Computed values

Calculations on Sc4Au3Cu [No. 123] with DFT-r2SCAN yield a calculated VBM–CBM gap of 0.00 eV.
With B3LYP, we obtain for Ag2Cu2TiS4 [No. 121] a calculated VBM–CBM gap of 2.83 eV.
With DFT-r2SCAN, we obtain for Hf4Rh4Sb3As [No. 215] (with the lattice vectors of Ti4Rh4Sb3As) a calculated VBM–CBM gap of 1.40 eV.
Calculations on PbTi3O7 [No. 11] (uniaxial strain ε = -1% along [100]) with DFT-HSE06 yield a calculated VBM–CBM gap of 3.27 eV.
With DFT-r2SCAN, we obtain for C15 ZrFe2 [No. 227] (with the lattice vectors of NpFe2) a calculated VBM–CBM gap of 0.00 eV.
With DFT-HSE06, we obtain for Cu2SiSe3 [No. 14] (ε_biax = +1.5% in the (001) plane) (remark: doubtful: the k-points may have missed a band edge, or a crossing of bands) a calculated VBM–CBM gap of 1.97 eV.
Calculations on Ti2WAl2 [No. 12] with DFT-HSE06 yield a calculated VBM–CBM gap of 0.00 eV.
Calculations on MgAg2Mn2O6 [No. 148] with HSE12s yield a calculated VBM–CBM gap of 2.68 eV.
Calculations on CaBiSe2Br [No. 12] with DFT-HSE06 yield a calculated VBM–CBM gap of 2.28 eV.
Calculations on COTe [No. 160] (uniaxial strain ε = -1% along [11-20]) with HSE06+D3 yield a calculated VBM–CBM gap of 3.96 eV.
With DFT-PBEsol, we obtain for Fe2Hf3Si4 [No. 12] a calculated VBM–CBM gap of 0.00 eV.
With DFT-HSE06, we obtain for CoAl3 [No. 194] (uniaxial strain ε = +2.25% along [0001]) a calculated VBM–CBM gap of 0.00 eV.